Simulation summary

Mo2Se3Te in Pm was studied in r²SCAN+D3(BJ), where its lattice parameter along the a axis equals 6.095 Å, its cell length b equals 3.318 Å, its lattice constant c equals 6.623 Å, its mass density equals 6.898 g cm⁻³, its mean nearest-neighbor separation equals 2.563 Å and its conventional unit cell angle β equals 90.24 deg.